Calculated properties

chalcopyrite zinc germanium diarsenide by r2SCAN+rVV10 -> density 5.37 g/cm³, energy above competing phases -65 meV/atom, cohesive energy 3.18 eV/atom; vs measured: density = 5.26 g/cm³ (298 K, pycnometry)
Sc5MgSi in P2/m, no. 10 by r2SCAN -> density 2.88 g/cm³, energy above competing phases 43 meV/atom, cohesive energy 4.07 eV/atom, states at Fermi level 0.65 per eV per atom
InZrSbO6 in P21, no. 4 by r2SCAN+rVV10 -> density 6.33 g/cm³, energy above competing phases 37 meV/atom, cohesive energy 5.59 eV/atom
cobalt diphosphide in Pa-3, no. 205 by r2SCAN -> density 5.06 g/cm³, cohesive energy 4.10 eV/atom, states at Fermi level 0.96 per eV per atom; vs measured: CoP2 (monoclinic, P21/c): density = 5.08 g/cm³ (300 K)